Calculated properties

With AM05, we obtain for orthorhombic Sn$_{2}$Al$_{2}$GaRhSc$_{3}$ in No. 38 a density of states within about 0.4 eV of the Fermi level of 0.391 states/eV per atom. With DFT-r2SCAN, we obtain for substitutional P on the O site ($\mathrm{P_{O}}$) in rhombohedral IrLi$_{8}$O$_{6}$ in No. 148 (8.33% P doping) a density of states within about 0.4 eV of the Fermi level of 0.178 states/eV per atom, a spin polarisation near the Fermi level of 56.69 %, a net spin moment of the cell of 1 μB and a largest spin moment on one atom of 0.455 μB. Calculations on Zr substituting for Nb in TaNbW2 in P4/mmm (1 in 8) with DFT-PBEsol yield a density of states within about 0.4 eV of the Fermi level of 0.762 states/eV per atom. Calculations on monoclinic Ti$_{3}$ZrGe$_{3}$Si$_{5}$ in No. 3 with DFT (LDA) yield a density of states within about 0.4 eV of the Fermi level of 0.382 states/eV per atom.